First-principles data

Crystal & Functional & Remark & Electron barrier from the first layer into the second layer [eV] \\
\hline
Ge0.9375Sn0.0625/Zn0.4375Mg0.5625S heterojunction grown on GaAs(110) & HSE06 with spin–orbit coupling & this method failed a lab check: barrier for electrons & 0.360 \\